DFT results

Task: estimate the PBEsol on r2SCAN geometries result for a primary Al recoil in aluminium trifluoride (AlF$_3$) (α-AlF$_3$, CN = 6 (F), 176 atoms, 0 K, knock-on along the Miller–Bravais direction [0.3 0.7 -1 0.59], 9° from the closest bond, miss distance 0.3 Å to the F atom 1.8 Å in front, one MD run with 67.5 eV PKA energy) (remark: not checked against measurements).
Answer: potential energy over the perfect crystal's (at the trajectory's highest frame) 44.11 eV